triclinic CoFeS8Ti4 [P-1] / r2SCAN meta-GGA / mean Bader charge (Co) 0.80 e / mean Bader charge (Fe) 1.02 e / mean Bader charge (Ti) 1.73 e / mean Bader charge (S) -1.09 e